With optB86b-vdW, we obtain for MgNi2Ga [P42/mmc] (remark: doubtful: it includes the strain energy of another functional's geometry) a ΔH_f of -0.3 eV/atom.
Calculations on Au3CuSc4 [P4/mmm] with PBEsol yield a ΔH_f of -0.7 eV/atom.
With SCAN, we obtain for Au3Hg2In3Se8 [P-4] (remark: doubtful: it includes the strain energy of another functional's geometry) a ΔH_f of -0.3 eV/atom.
With WC, we obtain for Ca5Au4In [P4/mmm] (remark: doubtful: it includes the strain energy of another functional's geometry) a ΔH_f of -0.7 eV/atom.